First-principles data

When a C atom (bonded to 3 H and Al; one of 2 alike) of intact adsorbed AlMe2Cl on amorphous SiO₂ bearing 4.1 silicon-bound CH₃ groups per square nanometer (coverage 0.69 per nm²) is calculated with PBEsol ΔSCF on r2SCAN+rVV10 geometries (remark: its lab check passed, but had no case like this; one small patch, and a learned potential made the glass), the core-level C 1s binding energy (from the vacuum level of the adsorbate-free surface, calibrated to one measured line) is 287.91 eV.